gallium mononitride (GaN), point defect Feᵢ, charge +2, spin 2, about Cs symmetry, nucleus: Ga with 4 N at 1.93 to 1.98 Å, 4.06 Å from the atom with the most spin, mean of 2 alike / DD-PBE0 on HSE06 geometries / quadrupole coupling eQVzz/h of ⁶⁹Ga: 17.3 MHz / net spin on the atom (in its Voronoi cell): 0.013 electrons